First-principles data

As<sub>4</sub>P<sub>3</sub>I<sub>3</sub> (Cm) | PBE+D3(BJ) | lowest zone-centre optic mode frequency (negative when imaginary): -87.02 cm-1
BiSbSeTe<sub>2</sub> (R3m) | SevenNet-l3i5+D3(BJ) (machine-learned potential) | lowest zone-centre optic mode frequency (negative when imaginary): 39.62 cm-1